{"compound": "O5SrTeTi", "space_group": "P2_1/c, No. 14", "method": "r2SCAN", "volumetric mass density [g/cc]": 4.49, "energy above the lowest-energy combination of other phases [meV atom⁻¹]": 118, "cohesive energy E_c [eV atom⁻¹]": 5.33}
{"compound": "BaGe5La2", "space_group": "Fdd2, No. 43", "method": "HSE06", "volumetric mass density [g/cc]": 6.08, "energy above the lowest-energy combination of other phases [meV atom⁻¹]": 52}
{"compound": "ErNi2O5Sc", "space_group": "Cmcm, No. 63", "method": "r²SCAN+U", "volumetric mass density [g/cc]": 7.07, "energy above the lowest-energy combination of other phases [meV atom⁻¹]": 64}
{"compound": "Na4NiO3Zn", "space_group": "P4/mmm, No. 123", "method": "r2SCAN", "volumetric mass density [g/cc]": 3.24, "cohesive energy E_c [eV atom⁻¹]": 3.14, "Fermi-level density of states [per eV per atom]": 0.47}
{"compound": "O6Rh3Sc", "space_group": "Pc, No. 7", "method": "r2SCAN", "volumetric mass density [g/cc]": 6.88, "energy above the lowest-energy combination of other phases [meV atom⁻¹]": 23, "cohesive energy E_c [eV atom⁻¹]": 5.35}
{"compound": "LiRh2Ga", "space_group": "Fm-3m", "method": "PBEsol", "volumetric mass density [g/cc]": 9.30, "energy above the lowest-energy combination of other phases [meV atom⁻¹]": 17, "Fermi-level density of states [per eV per atom]": 0.73}
{"compound": "YNbO3", "space_group": "Pbcn", "method": "r2SCAN", "volumetric mass density [g/cc]": 5.98, "energy above the lowest-energy combination of other phases [meV atom⁻¹]": -29, "cohesive energy E_c [eV atom⁻¹]": 7.13}
{"compound": "Au4Bi2S", "space_group": "P2_1/m, No. 11", "method": "r²SCAN+rVV10", "volumetric mass density [g/cc]": 13.34, "energy above the lowest-energy combination of other phases [meV atom⁻¹]": 121, "cohesive energy E_c [eV atom⁻¹]": 3.33, "Fermi-level density of states [per eV per atom]": 0.32}
{"compound": "F12Pd2Sn", "space_group": "R-3, No. 148", "method": "r2SCAN", "volumetric mass density [g/cc]": 4.43, "energy above the lowest-energy combination of other phases [meV atom⁻¹]": 61, "cohesive energy E_c [eV atom⁻¹]": 3.16}
{"compound": "Be2S3Zn", "space_group": "I-4, No. 82", "method": "r²SCAN+rVV10", "volumetric mass density [g/cc]": 3.13, "energy above the lowest-energy combination of other phases [meV atom⁻¹]": 19, "cohesive energy E_c [eV atom⁻¹]": 4.24}
{"compound": "N4TaZr3", "space_group": "R-3m, No. 166", "method": "r2SCAN", "volumetric mass density [g/cc]": 9.10, "cohesive energy E_c [eV atom⁻¹]": 7.23, "Fermi-level density of states [per eV per atom]": 0.343}
{"compound": "Dy2MgS4", "space_group": "Cmc2_1, No. 36", "method": "PBEsol", "volumetric mass density [g/cc]": 5.40, "energy above the lowest-energy combination of other phases [meV atom⁻¹]": 37, "experiment": "density = 5.26 g/cm³ (MnY2S4 type, X-ray)"}
{"compound": "CaFeN2", "space_group": "Fdd2, No. 43", "method": "r2SCAN", "volumetric mass density [g/cc]": 4.16, "cohesive energy E_c [eV atom⁻¹]": 4.64, "Fermi-level density of states [per eV per atom]": 0.25}
{"compound": "GeMgN5Sc3", "space_group": "Cmc2_1, No. 36", "method": "r2SCAN", "volumetric mass density [g/cc]": 4.44, "energy above the lowest-energy combination of other phases [meV atom⁻¹]": 84, "cohesive energy E_c [eV atom⁻¹]": 5.68}
{"compound": "PtTe5TiY", "space_group": "C2/m, No. 12", "method": "r²SCAN+rVV10", "volumetric mass density [g/cc]": 7.17, "energy above the lowest-energy combination of other phases [meV atom⁻¹]": 81, "cohesive energy E_c [eV atom⁻¹]": 4.38, "Fermi-level density of states [per eV per atom]": 0.10}
{"compound": "LiNTeZr", "space_group": "P3m1, No. 156", "method": "r²SCAN+rVV10", "volumetric mass density [g/cc]": 5.43, "energy above the lowest-energy combination of other phases [meV atom⁻¹]": 309, "cohesive energy E_c [eV atom⁻¹]": 4.92, "Fermi-level density of states [per eV per atom]": 0.20}